{"compound": "lithium copper oxide (Li5CuO4)", "space_group": "P-1", "system": "(100) surface plane, t_film = 9.9 Å", "method": "HSE06", "calculated energy gap [eV]": 2.85}
{"compound": "intermetallic Ti2MnIn", "space_group": "P4/mmm", "method": "r²SCAN+rVV10", "average volume per atom [A^3/atom]": 15.8}
{"compound": "In6P5As", "space_group": "Pmm2", "system": "zinc atom occupying an indium lattice site (site 4 of 4), 1 out of 12", "method": "AM05", "remark": "doubtful: it includes the strain energy of another functional's geometry", "substitutional energy [eV]": 0.86}
{"compound": "CaMgCu4Si2Se6Te2", "space_group": "Cm", "method": "HSE06", "average volume per atom [A^3/atom]": 24.1}
{"compound": "manganese mercury telluride (MnHgTe2)", "space_group": "R-3m", "system": "gallium atom occupying a mercury lattice site, 1 out of 7", "method": "SOGGA", "electronic density of states near the Fermi level (within about 0.4 eV) [states/eV per atom]": 0.503, "spin polarization around the Fermi energy [%]": 5.24, "net μ_spin per cell [μB]": 23.4, "highest spin moment of any atom [μB]": 3.353}
{"compound": "In4N3As (11-20)", "space_group": "P3m1", "system": "t_film = 3.7 Å", "method": "PET-OMat-S (machine-learned potential)", "surface energy γ [J m-2]": 0.51}
{"compound": "Ba2YSnO6", "space_group": "Fm-3m", "system": "F substituting for O, 1 in 18", "method": "r2SCAN", "electronic density of states near the Fermi level (within about 0.4 eV) [states/eV per atom]": 0.674}
{"compound": "intermetallic CoPd4Al5", "space_group": "P4/mmm", "method": "PBEsol", "c13 [GPa]": 164.2, "c33 [GPa]": 189.4, "c44 [GPa]": 95.79, "highest spin moment of any atom [μB]": 0.514, "Poisson's ratio (Voigt–Reuss–Hill average)": 0.362, "longitudinal sound speed in the polycrystalline material [km/s]": 5.663}
{"compound": "GeSi6C (11-20)", "space_group": "R3m", "system": "t_film = 7.4 Å", "method": "r²SCAN+SOC", "surface energy γ [J m-2]": 1.36}
{"compound": "intermetallic Au2CuIn2Sn", "space_group": "P-4m2", "system": "lead atom occupying an indium lattice site (4-fold site), 1 out of 8", "method": "r2SCAN", "electronic density of states near the Fermi level (within about 0.4 eV) [states/eV per atom]": 0.361}
{"compound": "intermetallic TiMnFePt (110)", "space_group": "F-43m", "system": "t_film = 6.4 Å", "method": "optPBE-vdW", "remark": "doubtful", "workfunction [eV]": 4.70}
{"compound": "iron silicide (Fe3Si4)", "space_group": "C2/m", "system": "(001) surface plane, t_film = 8.9 Å", "method": "PBEsol", "surface energy γ [J m-2]": 1.90}
{"compound": "Zr2AlSi2", "system": "(100) film, about 8 Å thick (on the ordered crystal's own axes)", "method": "r2SCAN", "electronic density of states near the Fermi level (within about 0.2 eV) [states/eV per atom]": 0.503}
{"compound": "intermetallic TaRh5Ga4 (110)", "space_group": "P4/mmm", "system": "t_film = 4.1 Å", "method": "r2SCAN", "electronic density of states near the Fermi level (within about 0.2 eV) [states/eV per atom]": 0.454}
{"compound": "Cu4PbGeS4Se2", "space_group": "Cm", "method": "PET-OMat-S (machine-learned potential)", "average volume per atom [A^3/atom]": 21.2}
{"compound": "intermetallic MgScRhPt (110)", "space_group": "F-43m", "system": "t_film = 6.7 Å", "method": "MS-B86bl", "remark": "doubtful: it includes the strain energy of another functional's geometry", "surface energy γ [J m-2]": 1.55}